DFT results

1. NH₂ on Ru(0001) with 2.0 preadsorbed CH₂CHCHCH₂ per nm², 1.02 nm² of surface per periodic cell: optB88-vdW//rev-vdW-DF2 (remark: the same calculation in rev-vdW-DF2 missed its lab check on clean surfaces) energy of formation from NH₃(g) and H₂(g) -0.61 eV, adsorption energy difference from the bare surface (positive if weaker) 0.12 eV